DFT results

r²SCAN+rVV10 gives Zr-substituted perovskite BaTiO₃ (3 Zr on Ti sites per 8 formula units) (Cm (No. 8), single SQS cell at zero stress, a ≤ b ≤ c in the pseudocubic setting) (remark: not checked against measurements) a unit cell parameter a of 4.049 Å, a b-axis length of 4.105 Å, a c lattice parameter of 4.105 Å, a volume per formula unit of 68.22 Å³, an average cation–anion–cation bond angle between linked octahedra of 173.7 ° and a maximum lattice angle deviation from 90° of 0.2 °.
r²SCAN predicts that the complex formed by C on the N site and P on the Si site in β-Si₃N₄ (P6₃/m) (charge 0, C1 symmetry, local vibrational mode: the highest of 2) (remark: may lie within the host's longitudinal optical band) has a change in harmonic wavenumber when the defect's carbon-12 atom is replaced by carbon-13 of -30.7 cm^-1 and a ²⁸Si→³⁰Si isotope shift of the harmonic frequency for one Si atom 1.77 Å from the defect's C of -1.3 cm^-1.
ωB97M-V//ωB97X-D3(BJ) predicts that the gas-phase dissociation CaMe⁺ → Ca⁺ + CH3 (remark: not checked against measurements) has a D(0 K) of 2.16 eV.
HSE06 on r²SCAN geometries predicts that InGaZnO4 (R3m) with Nb on 25% of the Zn sites (3.1×10²¹ cm⁻³) (crystal with Ga and Zn in separate layers, periodic array of neutral dopants, at the undoped r2SCAN lattice, no spin-orbit coupling) (remark: not checked against measurements) has a conduction-band shift ΔE_c relative to the undoped crystal, aligned at the host cores of -0.283 eV, a remaining spectral weight at the bottom of the conduction band of 96 %, a Nb character at the bottom of the conduction band of 1.2 % and a spin splitting at the bottom of the conduction band (E_minority − E_majority) of 0.094 eV.
HSE gives a nitrogen–silicon divacancy in orthorhombic Si₂N₂O (Cmc2₁) (charge 0, spin 1/2, about C1 symmetry, nucleus: Si with 2 O at 1.64 to 1.66 Å and 2 N at 1.76 to 1.80 Å, part of the defect, 3.3 Å from the atom with the most spin) (remark: the isotropic part lacks core polarization) a ²⁹Si a_iso of 0.22 MHz and a ²⁹Si anisotropic hyperfine parameter b (with A∥ = a + 2b) of -0.36 MHz.
r²SCAN + one-dimensional multiphonon theory with HSE06 coupling gives the complex formed by La on the Hf site and an O vacancy in monoclinic HfO₂ (P2₁/c) (O site with Hf coordination number 3 and average bond distance 2.08 Å, supercell moment 0 μB for charge +1, 1 μB for charge 0) (remark: the host also self-traps holes; other routes probably dominate; such values missed their lab check badly, and real capture can be far faster) a direct MPE hole capture cross section at room temperature (initial charge 0) of 1.1e-24 cm².
r²SCAN gives Si-substituted ZrO₂ (monoclinic, P21/c) with a Si cation fraction of 6.25% (lattice-matched to the polar phase's (001) plane under -2% biaxial strain, own minimum-energy orientation, cation disorder from a single Zr₃₀Si₂O₆₄ SQS) (remark: not checked against measurements; the monoclinic phase is strongly distorted) an orientationally averaged static dielectric constant, clamped cell of 19.4, a strain-clamped static relative permittivity normal to the film, longest cell axis out of plane and unique twofold axis in plane of 17.6, an ε_∞ (mean) of 4.74, a smallest eigenvalue of the static ε_r tensor at zero strain change of 16.8, a second-largest principal static permittivity at constant strain of 18.6 and an ε_max^S (static, largest principal value) of 22.8.
r²SCAN ΔSCF on r²SCAN+rVV10 geometries predicts that a Cl atom (in Cl3Ta; bonded to Ta; accepting an H bond from O; Cl-Ta 2.33 Å; one of 2 alike) of the adsorbed product of the step O-H* + O-TaCl4* → (O)2TaCl3* + HCl (earlier: TaCl5 binds at O-H and loses Cl as HCl) on amorphous SiO2 with 4.1 OH per nm² (coverage 0.69 per nm²) (remark: not checked against measurements; one small patch, and a learned potential made the glass; the surface is metastable, as it has a lower form; the product may have lower forms) has a Cl 2p3/2 binding energy shift relative to the average over inequivalent Cl atoms bonded to Ta in gas-phase TaCl₅ of -0.46 eV, an initial-state part of the Cl 2p3/2 shift (relative to Cl bonded to Ta in gaseous TaCl5, the mean over its unlike such atoms) of -0.02 eV and a final-state (screening) part of the Cl 2p3/2 shift (relative to Cl bonded to Ta in gaseous TaCl5, the mean over its unlike such atoms) of -0.44 eV.
r²SCAN+rVV10//rev-vdW-DF2 gives CH₃C(CH₂)(CH₃)N(ads) → CH₃C(CH₂)CH₃(ads) + N(ads) on Si-terminated tetragonal MoSi₂(112) (remark: not checked against measurements; the surface itself rearranges) a surface reaction energy ΔE, each adsorbate in its own cell of 0.17 eV.
PBE0-D3(BJ) predicts that the gas-phase reaction As(SMe)3 → As(SMe)2 + SMe (remark: not checked against measurements) has a BDE at 298 K of 237.4 kJ mol⁻¹ and an entropy of reaction at 298 K and 1 bar of 176 J/(mol K).
RPBE//rev-vdW-DF2 gives the surface reaction CH₃CH(ads) → CH₂CH(ads) + H(ads) on ScSi(010) with mixed Sc/Si termination (c < a < b) an activation barrier relative to the adsorbed reactant of 0.47 eV.
HSE06 ΔSCF on r²SCAN+rVV10 geometries predicts that a C atom (bonded to 3 H and C) of intact adsorbed BuNH2 on amorphous Al₂O₃ surface with OH at an areal density of 7.2 nm⁻² (at a coverage of 0.90/nm²) (remark: one small patch, and a learned potential made the glass; the surface is metastable, as it has a lower form) has a binding energy E_b of the carbon 1s level with respect to the vacuum level of the surface without adsorbates (calibrated to one measured line) of 290.19 eV.